When the reaction Mo((CH3)3CN)2(N(CH3)2)* → Mo((CH3)3CN)(N(CH3)2)* + (CH3)3CN* on Mo(321) is calculated with harmonic transition-state theory on rev-vdW-DF2 (remark: this method missed its lab check on barriers), the log10 of the forward rate constant in s⁻¹ (200 °C) is 8.1, the log10 of the forward rate constant in s⁻¹ (300 °C) is 8.9 and the log10 of the forward rate constant in s⁻¹ (400 °C) is 9.4.
When the reaction cyclo[C(CHC)CHCHCHCHCH]* → cyclo[C(CHC)CHCCHCHCH]* + H* on Ru(0001) is calculated with harmonic transition-state theory on rev-vdW-DF2 (remark: this method missed its lab check on barriers), the log10 of the forward rate constant in s⁻¹ (200 °C) is 5.7, the log10 of the forward rate constant in s⁻¹ (300 °C) is 7.0, the log10 of the forward rate constant in s⁻¹ (400 °C) is 7.9 and the log10 of the backward rate constant in s⁻¹ (300 °C, per site at unit coverages) is 8.5.
When the elementary step CCHCHCCHC* → CCHCHC* + CHC* on Rh(111) at an N precoverage of 4.0 nm⁻² (surface cell area 1.01 nm²) is calculated with harmonic transition-state theory on RPBE//rev-vdW-DF2 (remark: the layer rearranges into a higher form than its reference, and a lower one may exist), the log10 of the forward rate constant in s⁻¹ (200 °C) is -1.1, the log10 of the forward rate constant in s⁻¹ (300 °C) is 1.6 and the log10 of the forward rate constant in s⁻¹ (400 °C) is 3.4.